Calculated properties

Compound; Space group; System; Method; Remark; Result
Ba2SrV3O9; P-3m1; -; DFT-PBEsol; doubtful: the cell and its end members may not have kept one structure; energy of mixing from BaVO3 and SrVO3 in the Pm-3m structure 5.431 meV/atom
Rb2NiH4; -; film, in (100) orientation,, thickness ≈ 9 Å, indices referred to the ordered cell, Cl substituted for the outermost H; DFT-r2SCAN; -; ionization energy 5.57 eV
CaRh2Ge2; I4/mmm; Hf substituting for Ca, 1 in 5; DFT-PBEsol; -; density of states within about 0.4 eV of the Fermi level 0.416 states/eV per atom
Sc3Pt3CuGe2(10-10) surface; P-62m; film thickness 11.4 Å; DFT-PBEsol; -; density of states within about 0.2 eV of the Fermi level 0.661 states/eV per atom
CrRh3; Pm-3m; Fe substituting for Rh, 1 in 24; DFT-PBEsol; doubtful; "density of states within about 0.4 eV of the Fermi level 1.005 states/eV per atom; spin polarisation near the Fermi level 32.75 %"
Sr2CuP2O8; C2/m; (001) surface, 12.6 Å film; r²SCAN+D3(BJ)-ATM; not the ground state; net magnetic moment 0.08 μB/atom
Pd8Au3; -; film, in (100) orientation,, slab thickness ca. 8 Å, Miller indices {510} in the underlying cubic lattice, Pt substitution at the outermost Pd positions; HSEsol; -; calculated band gap 0.00 eV
Fe2CoGa; P4/mmm; N_i^{0}, 32-atom supercell, elemental reference states; DFT-r2SCAN; -; formation energy 0.78 eV
RhSbSe4; -; As_Se (next to 1 Rh and 2 Sb) in a sheet, substituted fraction x = 1/24; DFT-PBEsol; -; work function 5.53 eV
Cd5STe2Se2; Cm; -; DFT-PBEsol; doubtful: the cell and its end members may not have kept one structure; energy of mixing from Cd5STe4 and Cd5SSe4 in the C2/m structure 6.873 meV/atom
YSc4In3N8; P2/m; Ca_Sc (site 2 of 2), substituted fraction x = 1/12; BEEF-vdW; doubtful: it includes the strain energy of another functional's geometry; substitution energy 2.67 eV
stannite Cu2ZnGeSe4; I-42m; Ir substituting for Cu, 1 in 8; PET-OMat-S (machine-learned potential); -; substitution energy 2.11 eV